Computed values

* Sc5Ge3 (space group P63/mcm), (0001) surface: r2SCAN meta-GGA surface energy 1.36 J/m²
* Mn2FeSi(100) surface (space group F-43m, No. 216): r2SCAN meta-GGA surface energy 2.13 J/m²
* Ba5OS4 (space group I4, No. 79): r2SCAN meta-GGA shear modulus 25 GPa, Young's modulus 63 GPa
* CdGaAlS4 (space group I-4, No. 82): HSE06, with r2SCAN's spin-orbit correction calculated band gap in the cell 3.59 eV
* Ca12Be17O29 (space group F-43m): r2SCAN meta-GGA energy of formation -3.06 eV per atom
* Sc6FeAs2 (space group P-62m): DFT (PBEsol) density 4.62 g/cm³, energy above competing phases -4 meV/atom, states at Fermi level 1.17 per eV per atom
* BaRh5P3(010) surface (space group Cmcm, No. 63): r2SCAN meta-GGA surface energy 1.40 J/m²
* AgBr2Cl (space group Cm, No. 8): r2SCAN meta-GGA shear modulus 6 GPa, Young's modulus 15 GPa
* Fe4AlSn (space group F-43m, No. 216), double counting: fixed, bands: pbesol, kelvin: 600: PBEsol+DMFT at 600 K with a fixed double counting, paramagnetic paramagnet's gap by DMFT 0.0 eV, mass enhancement by DMFT 4.56, electronic heat capacity coefficient γ by DMFT, per formula unit 170.3 mJ/(mol K²), paramagnet's largest lasting local moment along one axis by DMFT 1.73 μB, largest instantaneous local moment along one axis by DMFT 2.32 μB
* ordered ZnTe0.2Se0.8(120) surface (space group I-4, No. 82): r2SCAN+rVV10 ionization potential 5.81 eV
* ZnAlSbTe (space group P3m1), (11-22) surface: r2SCAN+rVV10 surface energy 0.69 J/m²
* copper tetraborate (space group Cmcm, No. 63): HSE06 hybrid DFT calculated band gap 4.35 eV